A surface Al atom (bonded to 3 O, and to Cl of the adsorbate; 0.2 Å above the adsorbate-free surface's top heavy atom; one of 3 alike) beside reacted SiHCl3 (split into Cl2HSi (on Al and O) and Cl (on Al)) on bare α-Al2O3(0001) (coverage 0.73 per nm²) was studied in HSE06 ΔSCF on r2SCAN+rVV10 geometries (remark: its lab check passed, but had no case like this; other products may be lower), where its core-level Al 2p3/2 binding-energy shift (relative to the substrate's own line) equals 0.33 eV.
An Al atom (in AlCl2; bonded to 2 Cl, and to 2 N and Al of the surface) of reacted AlCl3 (split into AlCl2 (on Al and N) and Cl (on Al)) on bare AlN (10-10) substrate (surface coverage 1.08 nm⁻²) was studied in HSE06 ΔSCF on r2SCAN+rVV10 geometries (remark: not checked against measurements; other products may be lower), where its core-level Al 2p3/2 binding-energy shift (relative to Al bonded to 3 Cl in gaseous AlCl3) equals -2.84 eV.